First-principles data

[r²SCAN] FeCeGe3 in I4mm: minimum iron–germanium bond distance d_min = 2.27 Å, minimum cerium–germanium bond distance d_min = 3.10 Å
[r²SCAN+rVV10] HgSH in P2_1/c: hole eff. mass (5° from a) = 0.19 m0, hole effective mass at 5° from the c* axis = 0.87 m0, hole effective mass along b = 1.7 m0
[r²SCAN] ScHfP2 in I41/amd: ρλ along the worst axis = 16.7 ×10⁻¹⁶ Ω m²
[r²SCAN] ScPdZn4 in F-43m: bare Drude plasma energy = 3.22 eV, lowest volume plasmon energy E_p = 12.53 eV, quasi-static Q_LSPR (−ε_1/ε_2) at 633 nm = 0.38, solar-weighted absorptance of an optically thick sample = 43 %, VLT (10 nm film) = 27 %, avg. Im ε_inter for λ from 800 to 2500 nm = 24
[r²SCAN+rVV10] In5Bi2Te in Cm: CIE 1976 lightness = 88, redness (a*) = -2, CIE 1976 b* coordinate = 1, chroma (C*_ab) = 2
[r²SCAN] TcZnF6 in P-31c: formation energy per atom = -2.52 eV atom⁻¹
[r²SCAN] AlZn8Sc3 in R3m: 3d orbital population per Sc atom (occupied states) = 2.2, centre of gravity of the occupied Sc 3d states with respect to the Fermi energy = -1.68 eV, 3d orbital population per Zn atom (occupied states) = 10, centre of gravity of the occupied Zn 3d states with respect to the Fermi energy = -7.74 eV, 3p orbital population per Al atom (occupied states) = 3.1, centre of gravity of the occupied Al 3p states with respect to the Fermi energy = -3.51 eV
[r²SCAN+rVV10] Se2F in P1: mean atomic volume = 22.1 A^3/atom
[r²SCAN] Ga3ZnAg4Ca2 in P-4m2: σ_abs/V for a small spherical nanoparticle in water at λ = 400–700 nm = 33 μm²/μm³, σ_abs/V for a small spherical nanoparticle in water at λ = 700–1350 nm = 3.0 μm²/μm³
[r²SCAN] Y5ScAl4 in P4/mmm: plasma energy = 2.65 eV, Fermi-surface rms average of v_F = 4.19 ×10⁵ m/s, λ × ρ_0 = 31.7 ×10⁻¹⁶ Ω m², minimum plasma frequency = 1.75 eV, largest intraband plasma frequency = 3.00 eV, resistivity scaling figure of merit ρλ for the best axis = 25.0 ×10⁻¹⁶ Ω m²
[r²SCAN] Pt3PdHf2 in P4mm: reflectance at a wavelength of 450 nm = 39 %, reflectance at a wavelength of 550 nm = 38 %, reflectance at a wavelength of 633 nm = 42 %, reflectance at a wavelength of 650 nm = 43 %
[r²SCAN shifted to the HSE06 gap + SOC] MoWBiNaO8 in I-4: ordinary refractive index at 589 nm = 2.34, n (E ∥ c, λ = 589 nm) = 2.27